Relaxed structures from a DFT study of these cases:
- bulk tetragonal (P4mm) PbTiO3; stress-free
- bulk cubic perovskite SrRuO3; stress-free
- bulk cubic perovskite SrMoO3; stress-free
- a shorted capacitor of tetragonal (P4mm) PbTiO3 (001) on SrO-ended SrRuO3(001) and under SrO-ended SrMoO3(001); 17 cation planes thick, ending in TiO2, cubic perovskite SrRuO3 and cubic perovskite SrMoO3 strained to fit the film, abrupt single-domain model

They can include metastable forms, forms that only their symmetry keeps from distorting, and reference structures, such as a clean host or a free molecule. Many lattices were held, and may come from another functional. Learned potentials proposed many of the starting structures, and made any amorphous part.

A periodic stack of film and electrode (3 Mo, 46 O, 8 Pb, 3 Ru, 8 Sr and 9 Ti atoms), relaxed in r2SCAN+rVV10 with its third lattice vector free:
77
Lattice="3.8785 0 0 0 3.8785 0 1.9393 1.9393 63.0248" pbc="T T T"
Ti 1.939 1.939 1.771
O 3.879 1.939 2.011
O 1.939 3.879 2.011
Pb 3.879 3.879 3.697
O 1.939 1.939 4.008
Ti 1.939 1.939 5.822
O 3.879 1.939 6.072
O 1.939 3.879 6.072
Pb 3.879 3.879 7.758
O 1.939 1.939 8.072
Ti 1.939 1.939 9.884
O 3.879 1.939 10.135
O 1.939 3.879 10.135
Pb 3.879 3.879 11.822
O 1.939 1.939 12.137
Ti 1.939 1.939 13.949
O 3.879 1.939 14.2
O 1.939 3.879 14.2
Pb 3.879 3.879 15.885
O 1.939 1.939 16.199
Ti 1.939 1.939 18.011
O 3.879 1.939 18.262
O 1.939 3.879 18.262
Pb 3.879 3.879 19.95
O 1.939 1.939 20.266
Ti 1.939 1.939 22.079
O 3.879 1.939 22.329
O 1.939 3.879 22.329
Pb 3.879 3.879 24.015
O 1.939 1.939 24.329
Ti 1.939 1.939 26.14
O 3.879 1.939 26.393
O 1.939 3.879 26.393
Pb 3.879 3.879 28.084
O 1.939 1.939 28.395
Ti 1.939 1.939 30.204
O 3.879 1.939 30.481
O 1.939 3.879 30.481
Sr 3.879 3.879 32.131
O 1.939 1.939 32.462
Mo 1.939 1.939 34.375
O 3.879 1.939 34.452
O 1.939 3.879 34.452
O 1.939 1.939 36.422
Sr 3.879 3.879 36.359
Mo 1.939 1.939 38.419
O 3.879 1.939 38.428
O 1.939 3.879 38.428
O 1.939 1.939 40.434
Sr 3.879 3.879 40.44
Mo 1.939 1.939 42.487
O 3.879 1.939 42.462
O 1.939 3.879 42.462
Sr 3.879 3.879 44.4
O 1.939 1.939 44.531
O 3.879 3.879 46.741
Sr 1.939 1.939 47.058
O 3.879 1.939 48.811
O 1.939 3.879 48.811
Ru 3.879 3.879 48.792
O 3.879 3.879 50.847
Sr 1.939 1.939 50.866
Ru 3.879 3.879 52.848
O 3.879 1.939 52.872
O 1.939 3.879 52.872
Sr 1.939 1.939 54.811
O 3.879 3.879 54.889
Ru 3.879 3.879 56.869
O 3.879 1.939 56.971
O 1.939 3.879 56.971
Sr 1.939 1.939 58.681
O 3.879 3.879 58.955
Ti 3.879 3.879 60.758
O 3.879 1.939 60.948
O 1.939 3.879 60.948
Pb 1.939 1.939 62.676
O 3.879 3.879 62.973

A periodic stack of film and electrode (3 Mo, 46 O, 8 Pb, 3 Ru, 8 Sr and 9 Ti atoms), relaxed in r2SCAN+rVV10 with its third lattice vector free:
77
Lattice="3.8785 0 0 0 3.8785 0 1.9393 1.9393 63.0993" pbc="T T T"
Pb 0 0 0.007
O 3.879 1.939 1.69
O 1.939 3.879 1.69
Ti 1.939 1.939 1.952
O 1.939 1.939 3.76
Pb 3.879 3.879 4.088
O 3.879 1.939 5.767
O 1.939 3.879 5.767
Ti 1.939 1.939 6.027
O 1.939 1.939 7.835
Pb 3.879 3.879 8.168
O 3.879 1.939 9.848
O 1.939 3.879 9.848
Ti 1.939 1.939 10.11
O 1.939 1.939 11.917
Pb 3.879 3.879 12.247
O 3.879 1.939 13.926
O 1.939 3.879 13.926
Ti 1.939 1.939 14.187
O 1.939 1.939 15.995
Pb 3.879 3.879 16.328
O 3.879 1.939 18.009
O 1.939 3.879 18.009
Ti 1.939 1.939 18.271
O 1.939 1.939 20.079
Pb 3.879 3.879 20.411
O 3.879 1.939 22.09
O 1.939 3.879 22.09
Ti 1.939 1.939 22.348
O 1.939 1.939 24.161
Pb 3.879 3.879 24.481
O 3.879 1.939 26.168
O 1.939 3.879 26.168
Ti 1.939 1.939 26.41
O 1.939 1.939 28.235
Pb 3.879 3.879 28.525
O 3.879 1.939 30.257
O 1.939 3.879 30.257
Ti 1.939 1.939 30.444
O 1.939 1.939 32.246
Sr 3.879 3.879 32.514
O 3.879 1.939 34.224
O 1.939 3.879 34.224
Ru 1.939 1.939 34.324
O 1.939 1.939 36.299
Sr 3.879 3.879 36.373
Ru 1.939 1.939 38.33
O 3.879 1.939 38.308
O 1.939 3.879 38.308
O 1.939 1.939 40.326
Sr 3.879 3.879 40.306
Ru 1.939 1.939 42.371
O 3.879 1.939 42.354
O 1.939 3.879 42.354
Sr 3.879 3.879 44.105
O 1.939 1.939 44.422
O 3.879 3.879 46.63
Sr 1.939 1.939 46.761
O 3.879 1.939 48.698
O 1.939 3.879 48.698
Mo 3.879 3.879 48.673
Sr 1.939 1.939 50.721
O 3.879 3.879 50.726
O 3.879 1.939 52.732
O 1.939 3.879 52.732
Mo 3.879 3.879 52.741
O 3.879 3.879 54.74
Sr 1.939 1.939 54.803
O 3.879 1.939 56.707
O 1.939 3.879 56.707
Mo 3.879 3.879 56.787
O 3.879 3.879 58.697
Sr 1.939 1.939 59.044
O 3.879 1.939 60.687
O 1.939 3.879 60.687
Ti 3.879 3.879 60.974
O 3.879 3.879 62.778
